DFT results

| compound | space group | system | method | remark | result |
|---|---|---|---|---|---|
| Ni₃RhSe₈ | P3̄m1, trigonal | neutral Se-on-Ni antisite defect (Se(Ni)), 36-atom cell | SG4 | - | near-Fermi-level density of states (DOS, window half-width ≈ 0.4 eV) 0.450 states/eV per atom |
| (110)-oriented GaMnRh₂ surface | Fm3̄m, cubic | 8.4 Å film | DFT-HSE06 | doubtful: it includes the strain energy of another functional's geometry | surface energy σ 1.88 J/m2 |
| Al₆CuTa | P4/mmm, tetragonal | - | r2SCAN-L | - | near-Fermi-level density of states (DOS, window half-width ≈ 0.4 eV) 0.501 states/eV per atom |
| (100)-oriented InZnZr₂ surface | I4/mmm, tetragonal | 6.5 Å film | DFT-r2SCAN | - | WF 3.75 eV |